r²SCAN predicts that cesium thallium copper fluoride (CsTlCuF6) (Imma) has a VB1–VB2 splitting in the spin channel of the VBM of 0.12 eV.
r²SCAN gives Ba2MgAg intermetallic (Cmcm) a CIELAB lightness L* of 83, a colour parameter a* of -3, a CIE b* of 4 and a CIE 1976 a,b chroma of 5.
r²SCAN predicts that Co2VSi (P4/mmm) has a wavelength of the dip in reflectivity of 650 nm and a R at the reflectance dip of 51 %.
r²SCAN gives magnesium ruthenium silicide (MgRuSi) (Pnma) a ΔH_f of -0.52 eV atom⁻¹.
r²SCAN gives Ca8In2Ga (C2/m) a D(E_F) of 0.27 per eV per atom.
r²SCAN gives Zr2Pd9In intermetallic (P4/mmm) a ħω_p (intraband, unscreened) of 3.06 eV, a smallest principal value of unscreened ħω_p of 2.79 eV, a ħω of the lowest plasmon of 9.24 eV, a total solar absorptance of an opaque surface of 43 %, a luminous transmittance of a 10 nm thick film of 10 % and a width of the hyperbolic frequency range of 0.00 eV.
r2SCAN+rVV10 shifted to the HSE06 gap predicts that rubidium platinum telluride (RbPt2Te3) (R-3m) has a refractive index perpendicular to the c axis at 589 nm of 4.04 and a c-axis refractive index at 589 nm of 2.86.
r2SCAN+rVV10 gives barium calcium tin antimonide (Ba2CaSn2Sb4) (C2/m) a C44 of 9.1 GPa, a C55 of 15.3 GPa, a C66 of 16.0 GPa, a C15 of 2.1 GPa, a C25 of 1.7 GPa and a C35 of -2.2 GPa.
r2SCAN+U gives lanthanum nickel titanium oxide (La2NiTiO6) (R-3) a density of 6.59 g cm⁻³.
r2SCAN+rVV10 gives strontium silver uranium sulfide (Sr2Ag2US6) (C2/m) an average atomic basin volume of silver from Bader analysis of 21.1 Å^3, an average atomic basin volume of strontium from Bader analysis of 19.1 Å^3, an average atomic basin volume of uranium from Bader analysis of 17.2 Å^3 and an average atomic basin volume of sulfur from Bader analysis of 30.8 Å^3.
HSE06 predicts that francium aluminum oxide (FrAlO2) (Fd-3m) has a calculated smallest valence-to-conduction band separation at the same k-point of 5.64 eV, a calculated E_g (with SOC) of 5.64 eV and a calculated lowest direct energy gap with spin–orbit effects of 5.64 eV.
r²SCAN predicts that monoclinic tridymite (SiO2) (Cc) has an electron effective mass of 0.56 m_0. As measured, SiO2 (amorphous) has an electron mass of 0.5 m_e (film, tunnelling effective mass, thermally grown thin oxide, Fowler-Nordheim tunnelling).